DFT results

Formula; Symmetry; Method; Result
YbCoIn5; P4/mmm; r²SCAN; "mean Bader atomic volume of ytterbium 16.7 Å³; mean Bader atomic volume of cobalt 15.9 Å³; mean Bader atomic volume of indium 24.3 Å³"
BiMnSe2; R-3m; r2SCAN+rVV10; "Vzz(Bi) 54.2 ×10²¹ V/m²; electric field gradient asymmetry η at the bismuth nucleus 0.00; Bi NQCC (absolute value) 553 MHz; max. NQR freq. (Bi) 92.1 MHz; Vzz(Mn) -0.43 ×10²¹ V/m²; electric field gradient asymmetry η at the manganese nucleus 0.00"
NaCoIO6; P312; r²SCAN; "depth of the opposite-spin VBM below the overall VBM 0.26 eV; energy separation between the spin-up and spin-down conduction band minima 0.91 eV"
Ti3Se; I-4; r²SCAN; Ti–Se nearest-neighbor distance 2.56 Å